Au3TlGe (gold thallium germanide) (space group P4mm)
functional: DFT-r2SCAN
magnetic moment: 0.00 μB/atom